Within rVV10, MgGe₂HfO₅ (P3m1) is found to have an atomic volume of 15.3 Å³ per atom.

LaCrGe₃ (P6₃/mmc) (-3% strain applied along the [11-20] axis) was studied in DFT (PBE), where its mean transverse strain ε_trans equals 0.747 %.